amorphous SiO2 with 4.1 OH per nm², reaction WF6 → WF5* + F* at a full inhibitor layer of bis(dimethylamino)dimethylsilane (bound by SiMe2(NMe2)2 + H* → SiC4H12N* + C2H7N; 2.1 per nm²), 1.45 nm² cell
functional: r2SCAN+rVV10
remark: an unconfirmed saddle; one patch of a glass that a learned potential made; the slab has a lower form
q_B(reacting Si, TS) from Bader charge analysis: 3.34 e
q_B(reacting O, TS) from Bader charge analysis: -1.17 e
q_B(reacting W, TS) from Bader charge analysis: 3.44 e
q_B(reacting F, TS) from Bader charge analysis: -0.82 e